Calculated properties

amorphous In-Ga-Zn oxide (In:Ga:Zn = 2:1:1), In atom (with a share of the trapped electrons; neighbours O at 2.16, 2.21, 2.22 and 2.34 Å; nearest metal In at 2.83 Å; 3.59 Å from the defect) at interstitial H (charge -1; as a hydroxyl; nearest metals Zn at 2.3 Å, In at 2.6 Å, In at 2.7 Å, In at 3.0 Å and In at 3.0 Å) by LAK ΔSCF on r2SCAN geometries (remark: not checked against measurements; a learned potential made the glass; it may ionize in a larger cell; metals trap two of the electrons, and in HSE06 such forms are almost never as stable as charge +1; without the cell's charged background, about 0.2 eV higher per unit of positive charge) => In 3d chemical shift in binding energy, referenced to the average of all In sites in the defect-free film -0.69 eV
amorphous Al2O3 on amorphous InGaZnO4, In atom (bonded to 4 O at 2.07 to 2.29 Å and 1 N at 2.14 Å; bonded to the added N; 1.1 Å into the amorphous InGaZnO4 from the interface) at an O vacancy with added N (charge -1; 2.5 Å into the amorphous InGaZnO4 from the interface) in a stack by r2SCAN ΔSCF on HSE06 geometries (remark: atoms' shifts narrowly missed their lab check; one small model of the interface; includes a wider rearrangement of the stack) => In 3d chemical shift relative to the same atom in the absence of the defect -0.70 eV
amorphous indium zinc oxide with an atomic In:Zn ratio of 1:1, In atom (neighbours O at 2.11, 2.12, 2.15, 2.19, 2.24 and 2.36 Å; nearest metal In at 3.12 Å; 2.94 Å from the defect) at interstitial H (charge +1; as a hydroxyl; nearest metals Zn at 2.5 Å, Zn at 2.5 Å, In at 2.8 Å, In at 2.9 Å and In at 3.1 Å) by LAK ΔSCF on r2SCAN geometries (remark: not checked against measurements; a learned potential made the glass; without the cell's charged background, about 0.2 eV higher per unit of positive charge) => In 3d chemical shift in binding energy, referenced to the average of all In sites in the defect-free film 0.07 eV
amorphous In-Ga oxide (In:Ga = 1:1), In atom (neighbours O at 2.03, 2.06, 2.15, 2.17 and 2.21 Å; nearest metal Ga at 3.17 Å), defect-free, quenched sample 1 by r2SCAN ΔSCF (remark: not checked against measurements; a learned potential made the glass) => In 3d chemical shift in binding energy, referenced to the average of all In sites in the defect-free film -0.11 eV
amorphous In2O3, random atom, defect-free by HSE06 ΔSCF on r2SCAN geometries (remark: not checked against measurements; a learned potential made the glass) => mean In 3d binding energy of 8 sites minus that of all In atoms in the defect-free film -0.02 eV, In 3d core-level binding energy shift relative to the In average in the defect-free film (minimum over 8 sites) -0.30 eV, Eb(In 3d, highest of 8 sites) − Eb(In 3d, defect-free film mean) 0.24 eV, 1-sigma scatter of the indium 3d core-electron binding energy shift (ΔCEBE) across 8 sites 0.19 eV, mean O 1s binding energy of 32 sites minus that of all O atoms in the defect-free film 0.02 eV, O 1s core-level binding energy shift relative to the O average in the defect-free film (minimum over 32 sites) -0.55 eV
a-In–Ga–Zn–O with cation ratio In:Ga:Zn = 1:3:2, In atom (neighbours O at 2.05, 2.06, 2.08 and 2.11 Å; nearest metal Zn at 3.10 Å; 3.49 Å from the defect) at interstitial H (charge +1; as a hydroxyl; nearest metals Zn at 2.5 Å, In at 2.7 Å, Zn at 2.8 Å, Ga at 3.0 Å and Zn at 3.0 Å) by HSE06 ΔSCF on r2SCAN geometries (remark: not checked against measurements; a learned potential made the glass; without the cell's charged background, about 0.2 eV higher per unit of positive charge) => In 3d chemical shift in binding energy, referenced to the average of all In sites in the defect-free film 0.04 eV
a-In–Ga–Zn–O with cation ratio In:Ga:Zn = 1:1:2, In atom (neighbours O at 2.03, 2.05, 2.05 and 2.09 Å; nearest metal In at 3.27 Å; 2.46 Å from the defect) at an O vacancy (charge +2; the missing O was bonded to 2 In and 1 Ga; nearest metals In at 2.2 Å, Ga at 2.5 Å, In at 2.5 Å, Zn at 3.4 Å and In at 3.9 Å) by HSE06 ΔSCF on r2SCAN geometries (remark: not checked against measurements; a learned potential made the glass; includes a lasting rearrangement of the glass; without the cell's charged background, about 0.2 eV higher per unit of positive charge) => In 3d chemical shift in binding energy, referenced to the average of all In sites in the defect-free film -0.16 eV
underdense amorphous InGaZnO₄ of density 4.75 g/cm³, In atom (with a share of the trapped electrons; neighbours O at 2.10, 2.14 and 2.21 Å; nearest metal Zn at 2.63 Å; 4.96 Å from the defect) at interstitial H (charge -1; as a hydroxyl; nearest metals Zn at 2.4 Å, In at 2.7 Å, Ga at 3.0 Å, Zn at 3.4 Å and Zn at 4.0 Å) by HSE06 ΔSCF on r2SCAN geometries (remark: not checked against measurements; a learned potential made the glass; metals trap two of the electrons, and in HSE06 such forms are almost never as stable as charge +1; includes a lasting rearrangement of the glass; without the cell's charged background, about 0.2 eV higher per unit of positive charge) => In 3d chemical shift in binding energy, referenced to the average of all In sites in the defect-free film -0.63 eV
amorphous Al2O3 on amorphous In3GaZn2O8, In atom (bonded to 5 O at 2.06 to 2.33 Å; 2.2 Å from the defect's centre; 1.1 Å into the amorphous In3GaZn2O8 from the interface) at an O vacancy with added 2 H (charge +4; 0.3 Å into the amorphous In3GaZn2O8 from the interface) in a stack by HSE06 ΔSCF (remark: atoms' shifts narrowly missed their lab check; one small model of the interface; includes a wider rearrangement of the stack; the passivant doesn't stay bonded at the defect; a lower structure may be missing) => In 3d chemical shift relative to the same atom in the absence of the defect 0.50 eV
amorphous HfO2 on amorphous In2O3, In atom (bonded to 6 O at 2.09 to 2.38 Å; 5.1 Å into the amorphous In2O3 from the interface) in a stack by r2SCAN ΔSCF on HSE06 geometries (remark: atoms' shifts narrowly missed their lab check; one small model of the interface) => In 3d core-level shift with respect to the mean binding energy in the a-In₂O₃ interior -0.29 eV
amorphous indium zinc oxide with an atomic In:Zn ratio of 5:1, In atom (neighbours O at 2.01, 2.04, 2.09 and 2.10 Å; nearest metal In at 3.16 Å; 2.5 Å from the defect) at interstitial H (charge +1; as a hydroxyl; nearest metals In at 2.5 Å, In at 2.7 Å, In at 2.8 Å, In at 2.8 Å and In at 2.9 Å) by r2SCAN ΔSCF (remark: not checked against measurements; a learned potential made the glass; without the cell's charged background, about 0.2 eV higher per unit of positive charge) => In 3d chemical shift in binding energy, referenced to the average of all In sites in the defect-free film 0.22 eV
a-In–Ga–Zn–O with cation ratio In:Ga:Zn = 10:1:1, In atom (with a share of the trapped electrons; neighbours O at 2.13, 2.14, 2.35 and 2.55 Å; nearest metal In at 2.91 Å; 5.1 Å from the defect) at an O vacancy holding one H (charge -1; as H on metal; the missing O was bonded to 4 In; nearest metals In at 2.2 Å, In at 2.2 Å, In at 2.2 Å, In at 2.3 Å and In at 3.6 Å) by LAK ΔSCF on r2SCAN geometries (remark: not checked against measurements; a learned potential made the glass; it may ionize in a larger cell; metals trap two of the electrons, and in HSE06 such forms are almost never as stable as charge +1; without the cell's charged background, about 0.2 eV higher per unit of positive charge) => In 3d chemical shift in binding energy, referenced to the average of all In sites in the defect-free film -0.46 eV
a-In–Ga–Zn–O with cation ratio In:Ga:Zn = 1:1:4, metal with a share of the trapped electrons at an O vacancy (charge 0) by HSE06 ΔSCF on r2SCAN geometries (remark: not checked against measurements; a learned potential made the glass; some sites may ionize in a larger cell) => ΔEB(In 3d) relative to the In average in the defect-free film (mean of 6 sites where the atom is In) -0.41 eV, In 3d BE shift vs. the defect-free film's In mean (lowest of 6 In sites) -0.99 eV, highest indium 3d binding-energy shift among the 6 sites occupied by indium, with that element's mean in the defect-free film taken as zero 0.21 eV, In 3d ΔBE spread (1σ over the 6 selected sites that are In) 0.39 eV
amorphous In-Ga-Zn oxide (In:Ga:Zn = 3:1:2), In atom (neighbours O at 2.05, 2.22, 2.33, 2.44 and 2.63 Å; H at 1.70 Å; nearest metal Zn at 3.05 Å; 1.7 Å from the defect) at interstitial H (charge -1; as H on metal; nearest metals In at 1.7 Å, Ga at 1.9 Å, Zn at 2.9 Å, Ga at 3.0 Å and Ga at 3.2 Å) by LAK ΔSCF on r2SCAN geometries (remark: not checked against measurements; a learned potential made the glass; usually not the lowest form at this charge; without the cell's charged background, about 0.2 eV higher per unit of positive charge) => In 3d chemical shift in binding energy, referenced to the average of all In sites in the defect-free film 0.21 eV
amorphous In-Zn oxide (In:Zn = 2:1), In atom (with a share of the trapped electrons; neighbours O at 2.04, 2.18 and 2.31 Å; nearest metal In at 2.71 Å; 3.06 Å from the defect) at interstitial H (charge -1; as a hydroxyl; nearest metals Zn at 2.2 Å, In at 2.6 Å, Zn at 2.9 Å, In at 3.1 Å and In at 3.1 Å) by LAK ΔSCF on r2SCAN geometries (remark: not checked against measurements; a learned potential made the glass; the structure isn't a minimum in HSE06; it may ionize in a larger cell; metals trap two of the electrons, and in HSE06 such forms are almost never as stable as charge +1; includes a lasting rearrangement of the glass; without the cell's charged background, about 0.2 eV higher per unit of positive charge) => In 3d chemical shift in binding energy, referenced to the average of all In sites in the defect-free film -0.15 eV
amorphous In-Ga-Zn oxide (In:Ga:Zn = 3:2:1), In atom (with a share of the trapped electrons; neighbours O at 2.09, 2.12, 2.15 and 2.50 Å; nearest metal In at 2.92 Å; 3.59 Å from the defect) at interstitial H (charge -1; as a hydroxyl; nearest metals Ga at 2.4 Å, In at 2.8 Å, In at 2.9 Å, In at 3.1 Å and Ga at 3.1 Å) by HSE06 ΔSCF on r2SCAN geometries (remark: not checked against measurements; a learned potential made the glass; metals trap two of the electrons, and in HSE06 such forms are almost never as stable as charge +1; includes a lasting rearrangement of the glass; without the cell's charged background, about 0.2 eV higher per unit of positive charge) => In 3d chemical shift in binding energy, referenced to the average of all In sites in the defect-free film -0.82 eV